r²SCAN with HSE06 band edges gives the point defect Te_S in cubic ZnS (dopant-favourable growth limit, (Δμ_Te, Δμ_S) = (-1.14, -1.97) eV with respect to the elements) (remark: not checked against measurements) a ΔE_f(q = +1) with the Fermi energy at the VBM of 0.29 eV, a ΔE_f(q = 0) with the Fermi energy at the VBM of 0.54 eV and a ΔH_f (E_F = E_VBM + E_g/2) of 0.54 eV.

r²SCAN+rVV10 with HSE06 band edges gives the point defect Gd_Mg in Mg3CdTe4 in P-43m, cubic (ordered alloy, at the chemical-potential limit that minimizes the defect formation energy, μ_Gd = -2.64 eV and μ_Mg = -1.02 eV referenced to the elements) (remark: the guest's 4f shell is frozen; not checked against measurements) a ΔE_f(q = +1) with the Fermi energy at the VBM of -0.39 eV, a ΔE_f(q = -1) with the Fermi energy at the VBM of 4.61 eV, a ΔE_f(q = -2) with the Fermi energy at the VBM of 7.92 eV, a ΔE_f(q = -3) with the Fermi energy at the VBM of 10.77 eV and a ΔH_f (E_F = E_VBM + E_g/2) of 0.98 eV.

r²SCAN with HSE06 band edges predicts that Fe on Hf's site in monoclinic HfO2 in P21/c (in the growth that favours it most, with chemical potentials relative to the elements of -2.59 eV for Fe and -9.21 eV for Hf) (remark: not checked against measurements) has a ΔE_f(q = +1) with the Fermi energy at the VBM of 1.13 eV, a ΔE_f(q = 0) with the Fermi energy at the VBM of 2.13 eV, a ΔE_f(q = -1) with the Fermi energy at the VBM of 3.27 eV, a ΔE_f(q = -2) with the Fermi energy at the VBM of 6.96 eV, a ΔE_f(q = -3) with the Fermi energy at the VBM of 12.59 eV and a ΔH_f (E_F = E_VBM + E_g/2) of 0.43 eV.

r²SCAN+rVV10 with HSE06 band edges gives the point defect Si_i in MgZnSe2 in P-4m2, tetragonal (ordered phase of the alloy, optimal growth conditions for incorporation, Si chemical potential 0 eV relative to its elemental reference) (remark: a lower state may be missing; not checked against measurements) a ΔE_f(q = +2) with the Fermi energy at the VBM of 0.59 eV, a ΔE_f(q = +1) with the Fermi energy at the VBM of 2.01 eV, a ΔE_f(q = 0) with the Fermi energy at the VBM of 3.59 eV, a ΔE_f(q = -1) with the Fermi energy at the VBM of 6.43 eV, a ΔE_f(q = -2) with the Fermi energy at the VBM of 9.23 eV and a ΔH_f (E_F = E_VBM + E_g/2) of 3.48 eV.

r²SCAN with HSE06 band edges gives Bi on Al's site in MgAl2O4 spinel in Fd-3m (in the growth that favours it most, with chemical potentials relative to the elements of -1.56 eV for Bi and -6.77 eV for Al) (remark: an unsure finite-size correction; not checked against measurements) a ΔE_f(q = +2) with the Fermi energy at the VBM of -1.84 eV, a ΔE_f(q = -3) with the Fermi energy at the VBM of 22.61 eV and a ΔE_f(q = -4) with the Fermi energy at the VBM of 30.22 eV.

r²SCAN with HSE06 band edges + a hydrogenic model with r²SCAN's band mass gives the point defect Na_i in Ga7AlAs8 in F-43m, cubic (ordered phase of the alloy, optimal growth conditions for incorporation, Na chemical potential -0.63 eV relative to its elemental reference) (remark: a lower state may be missing; not checked against measurements) a ΔE_f(q = 0) with the Fermi energy at the VBM of 1.97 eV.

r²SCAN with HSE06 band edges predicts that the point defect Mo_i in rhombohedral BaTiO3 (under the most favourable growth conditions for the dopant, Δμ_Mo = 0 eV relative to the elemental phase) (remark: a lower state may be missing; an unsure finite-size correction; the guest may have taken a host atom's site; not checked against measurements) has a ΔE_f(q = +6) with the Fermi energy at the VBM of -9.44 eV, a ΔE_f(q = +5) with the Fermi energy at the VBM of -7.34 eV, a ΔE_f(q = +4) with the Fermi energy at the VBM of -5.00 eV and a ΔH_f (E_F = E_VBM + E_g/2) of 2.44 eV.

r²SCAN+rVV10 with HSE06 band edges predicts that the point defect Mo_i in galena (PbS) in Fm-3m, cubic (under the most favourable growth conditions for the dopant, Δμ_Mo = -0.3 eV relative to the elemental phase) (remark: a lower state may be missing; not checked against measurements) has a ΔE_f(q = +5) with the Fermi energy at the VBM of 1.57 eV, a ΔE_f(q = +4) with the Fermi energy at the VBM of 1.36 eV, a ΔE_f(q = +3) with the Fermi energy at the VBM of 1.82 eV, a ΔE_f(q = +2) with the Fermi energy at the VBM of 2.44 eV, a ΔE_f(q = +1) with the Fermi energy at the VBM of 3.12 eV and a ΔH_f (E_F = E_VBM + E_g/2) of 2.97 eV.

r²SCAN with HSE06 band edges predicts that the point defect C_La in rhombohedral perovskite LaAlO3 (dopant-favourable growth limit, (Δμ_C, Δμ_La) = (0, -6.12) eV with respect to the elements) (remark: not checked against measurements) has a ΔE_f(q = +1) with the Fermi energy at the VBM of 2.15 eV, a ΔE_f(q = 0) with the Fermi energy at the VBM of 5.35 eV, a ΔE_f(q = -1) with the Fermi energy at the VBM of 8.17 eV, a ΔE_f(q = -2) with the Fermi energy at the VBM of 12.40 eV and a ΔH_f (E_F = E_VBM + E_g/2) of 4.81 eV.

r²SCAN with HSE06 band edges predicts that the point defect Ru_Zn in MgZnO2 in Pmc21, orthorhombic (ordered alloy, at the chemical-potential limit that minimizes the defect formation energy, μ_Ru = 0 eV and μ_Zn = -1.49 eV referenced to the elements) (remark: the host itself is unstable; the chemical potentials are unsure; not checked against measurements) has a ΔE_f(q = +2) with the Fermi energy at the VBM of -1.85 eV, a ΔE_f(q = +1) with the Fermi energy at the VBM of 0.14 eV, a ΔE_f(q = 0) with the Fermi energy at the VBM of 2.81 eV, a ΔE_f(q = -1) with the Fermi energy at the VBM of 7.13 eV and a ΔH_f (E_F = E_VBM + E_g/2) of 2.01 eV.

r²SCAN+rVV10 with HSE06 band edges predicts that Sc on Al's site in GaAlSb2 in P-4m2 (an ordered alloy, in the growth that favours it most, with chemical potentials relative to the elements of -2.27 eV for Sc and -0.48 eV for Al) (remark: not checked against measurements) has a ΔE_f(q = 0) with the Fermi energy at the VBM of 1.62 eV, a ΔE_f(q = -1) with the Fermi energy at the VBM of 3.11 eV and a ΔH_f (E_F = E_VBM + E_g/2) of 1.62 eV.

r²SCAN+rVV10 with HSE06 band edges gives the point defect Au_i in GeAsSe in Pnna, orthorhombic (under the most favourable growth conditions for the dopant, Δμ_Au = -0.03 eV relative to the elemental phase) (remark: a lower state may be missing; the defect may not keep this charge in a larger cell; not checked against measurements) a ΔE_f(q = +2) with the Fermi energy at the VBM of 0.01 eV.

r²SCAN with HSE06 band edges gives the point defect Pd_Ga in CuAu-ordered GaAlAs2 in P-4m2, tetragonal (ordered alloy, at the chemical-potential limit that minimizes the defect formation energy, μ_Pd = -0.75 eV and μ_Ga = -0.76 eV referenced to the elements) (remark: not checked against measurements) a ΔE_f(q = +1) with the Fermi energy at the VBM of 1.94 eV, a ΔE_f(q = 0) with the Fermi energy at the VBM of 2.30 eV, a ΔE_f(q = -1) with the Fermi energy at the VBM of 3.07 eV, a ΔE_f(q = -2) with the Fermi energy at the VBM of 4.47 eV, a ΔE_f(q = -3) with the Fermi energy at the VBM of 6.38 eV and a ΔH_f (E_F = E_VBM + E_g/2) of 2.15 eV.

r²SCAN with HSE06 band edges predicts that the point defect Se_O in tetragonal PbTiO3 (Wyckoff site 1b, coordination number 1 with Ti ligands, mean distance 1.76 Å, optimal growth conditions for this dopant, elemental-referenced chemical potentials -0.06 eV (Se) and -1.41 eV (O)) (remark: not checked against measurements) has a ΔE_f(q = +4) with the Fermi energy at the VBM of 0.72 eV, a ΔE_f(q = +3) with the Fermi energy at the VBM of 1.18 eV, a ΔE_f(q = +2) with the Fermi energy at the VBM of 1.49 eV, a ΔE_f(q = +1) with the Fermi energy at the VBM of 1.98 eV, a ΔE_f(q = 0) with the Fermi energy at the VBM of 2.68 eV and a ΔH_f (E_F = E_VBM + E_g/2) of 2.68 eV.

HSE gives the point defect Pt_Al in luzonite Ga3AlAs4 in P-43m, cubic (ordered alloy, chemical potentials referenced to the elemental phases) (remark: a hybrid suits this metal reservoir poorly; not checked against measurements) a ΔE_f(q = +1) with the Fermi energy at the VBM of 1.88 eV and a ΔE_f(q = -2) with the Fermi energy at the VBM of 4.41 eV.

r²SCAN+rVV10 with HSE06 band edges gives the point defect Br_Sb in Al4Sb3As in P-43m, cubic (ordered alloy, at the chemical-potential limit that minimizes the defect formation energy, μ_Br = -1.66 eV and μ_Sb = -0.48 eV referenced to the elements) (remark: not checked against measurements) a ΔE_f(q = +2) with the Fermi energy at the VBM of 0.62 eV, a ΔE_f(q = 0) with the Fermi energy at the VBM of 2.43 eV and a ΔH_f (E_F = E_VBM + E_g/2) of 2.04 eV.

r²SCAN with HSE06 band edges predicts that the point defect K_Ce in cubic CeO2 (dopant-favourable growth limit, (Δμ_K, Δμ_Ce) = (-1.8, -8.97) eV with respect to the elements) (remark: not converged with the cell's size; not checked against measurements) has a ΔE_f(q = -2) with the Fermi energy at the VBM of 7.64 eV.